ZrPt2Sn3 (P-4m2)
functional: r²SCAN+rVV10
G-modulus: 44 GPa
Young's modulus: 118 GPa